TaNb5As3P3 (space group Imm2) / r²SCAN+SOC / density of states within about 0.4 eV of the Fermi level: 0.237 states/eV per atom